Calculated properties

[SevenNet-l3i5 (machine-learned potential)] Ba2SnPbO6 [Fm-3m, #225]: elastic Debye temperature = 416.6 K
[HSE06] TiAuAl2 [P4/mmm, #123]: elastic Debye temperature = 402.7 K
[HSE06] ScRh2Ag [P4/mmm]: elastic Debye temperature = 346.5 K
[PBEsol] HfTaNb2C4 [Cmmm, #65]: elastic Debye temperature = 655.8 K
[PET-OMAD-S (machine-learned potential)] Ge8SiC [Imm2, #44]: elastic Debye temperature = 363.3 K
[PBEsol] WRh2Ni [I4/mmm, #139]: elastic Debye temperature = 439.7 K
[PBEsol] LiRhS2 [P-3m1, #164]: elastic Debye temperature = 393.7 K
[PBEsol] Ba2Ir2AgRhB4 [C222, #21]: elastic Debye temperature = 316.5 K
[SevenNet-l3i5 (machine-learned potential)] CdGaBiTe2Se2 [C2, #5]: elastic Debye temperature = 121.1 K
[PBEsol] Ta2NbN3 [Amm2, #38]: elastic Debye temperature = 655.7 K
[PET-MAD-S 1.6 (machine-learned potential)] CSi2Ge2 [Cm, #8]: elastic Debye temperature = 530.5 K
[r2SCAN] AgMgVSO3 [P1]: elastic Debye temperature = 217.1 K
[PBEsol] Ca2MgO3 [P-3m1, #164]: elastic Debye temperature = 692.0 K
[LDA] Rb2AgTlI4 [P2/m, #10]: elastic Debye temperature = 114.2 K
[PET-OMat-S (machine-learned potential)] W2IrPt [I4/mmm]: elastic Debye temperature = 374.7 K
[LDA] HgAlSI [P3m1, #156]: elastic Debye temperature = 171.1 K
[r2SCAN] SrSb2SnO6 [R3, #146] (remark: doubtful): elastic Debye temperature = 267.0 K
[PBEsol] La3ScS6 [P3m1, #156]: elastic Debye temperature = 218.3 K
[r2SCAN] lanthanum tungsten nitride [P2_1/m, #11]: elastic Debye temperature = 325.2 K
[PBEsol] SrHfAs2O8 [P-3m1, #164]: elastic Debye temperature = 364.7 K
[LDA] Sr3OS2 [P-3m1, #164]: elastic Debye temperature = 352.4 K
[PBEsol] Nb4PdAg [Cmmm, #65]: elastic Debye temperature = 351.3 K
[PBEsol] CaIrGe2 [R-3m, #166]: elastic Debye temperature = 238.9 K
[LC-ωPBE] ordered CsBr0.75I0.25 [Cmmm, #65]: elastic Debye temperature = 104.3 K
[SevenNet-0 (machine-learned potential)] FeGa2 [Fddd]: elastic Debye temperature = 276.1 K
[PBEsol] LiTlSSe [Cc, #9]: elastic Debye temperature = 176.2 K
[HSE12] Ag2CdSiSSe3 [Cm, #8]: elastic Debye temperature = 209.5 K
[LDA] ordered Sn0.1Ge0.3Si0.6 [I-4m2, #119]: elastic Debye temperature = 456.1 K
[PET-OMAD-S (machine-learned potential)] CsKLi2Sn2S4 [Cm]: elastic Debye temperature = 183.6 K
[PBEsol] LiLaSn2O6 [R3]: elastic Debye temperature = 453.8 K
[PET-MAD-S 1.6 (machine-learned potential)] Cd2Hg2S3Te [Pm]: elastic Debye temperature = 158.9 K
[PBEsol] BaCu2P4 [I4/mmm, #139]: elastic Debye temperature = 311.6 K